HfSnSe2S2 (space group No. 8) was studied in PBE+D3(BJ), where its volume equals 23.8 A^3/atom.